Simulation summary

PBEsol gives AlCu(110) [P4/mmm] (4.0 Å slab) a work function of 4.56 eV.